Simulation summary

With r²SCAN+rVV10, we obtain for the reaction C2H5* → H* + C2H4(g) (β-hydride elimination; the group's β H atom goes to a surface Sb atom that is three or more bonds from its site) at two bonded surface atoms (In-C2H5 and bare Sb) on otherwise clean InSb(110) (1.80 nm² cell) a d(H–Sb) at the TS (bond formed) of 1.76 angstrom, a d(C–H) at the TS (bond cleaved) of 2.03 angstrom, a TS bond length of the shorter of the two In–C bonds that are cleaved of 2.36 angstrom, a TS bond length of the longer of the two In–C bonds that are cleaved of 3.01 angstrom and a lower bound on ν_imag at the transition state of 229 cm^-1.